First-principles data

- Ba$_2$IrO$_6$Ti in Fm$\bar{3}$m, #225: r²SCAN Curie temperature 218 K, mean field temperature 311 K, Curie Weiss temperature 311 K, spin wave stiffness 473 meV Å², exchange stiffness 1.5 pJ/m
- AlPV$_6$ in Pm$\bar{3}$, #200: r²SCAN Curie temperature 11 K, spin wave stiffness 600 meV Å², exchange stiffness 2.9 pJ/m
- AuNiSe$_4$ in P2/m, #10: r²SCAN Curie temperature 232 K, mean field temperature 340 K, Curie Weiss temperature 340 K
- Ba$_3$NaO$_9$Os$_2$ in P6$_3$/mmc, #194: r²SCAN Curie temperature 33 K, mean field temperature 59 K, Curie Weiss temperature 59 K, spin wave stiffness 94 meV Å², exchange stiffness 0.52 pJ/m
- V5As in Cmmm: r²SCAN Curie temperature 72 K
- InNi$_4$Pt in F$\bar{4}$3m, #216: r²SCAN Curie temperature 140 K
- Cl$_4$Cs$_2$I$_2$Ir in I4/mmm, #139: r²SCAN Curie temperature 75 K, mean field temperature 104 K, Curie Weiss temperature 104 K, spin wave stiffness 362 meV Å², exchange stiffness 0.51 pJ/m
- γ2-Al$_8$Cr$_5$: r²SCAN Curie temperature 804 K, spin wave stiffness 2820 meV Å², exchange stiffness 11 pJ/m